[r²SCAN] Ru2Pb2O7 (space group P2/c, No. 13): elongation of the equilibrium crystal shape = 1.03